First-principles data

Crystal & Symmetry & System & expt. & Functional & DFT+U+V bandgap E$_g$ (PBEsol functional) [eV] \\
\hline
Magnéli phase V$_5$O$_9$ & No. 2 & element: V & band gap = 0.2 eV & PBEsol+U+V (U and V by linear response) & 1.72 \\
LiNi3O4 & C2/m & element: Ni & - & PBEsol+U+V (U and V by linear response) & 0.14 \\